First-principles data

1. non-crystalline InGaZnO₄ formed by cooling at 270 kelvin per picosecond, O atom (bonded to 1 In, 1 Ga and 2 Zn at 1.87 to 2.26 Å), defect-free, quenched sample 2: r²SCAN with semicore states (remark: such values missed their lab check; a learned potential made the glass; the sign means little, as η is near 1) ¹⁷O C_Q -1.29 MHz